* F⁻ production by DEA to gas-phase BF(OH) with B(OH) as the neutral fragment: CCSD(T)//ωB97X-D3(BJ) (remark: not checked against measurements) thermodynamic threshold energy at 0 K 1.63 eV
* ionizing electron–Ni(CO)2(PF3) collision producing Ni(CO)(PF3) + CO⁺ + 2e in the gas phase: PBE0-D3(BJ)//ωB97X-D3(BJ) (remark: not checked against measurements) thermodynamic threshold energy at 0 K 15.59 eV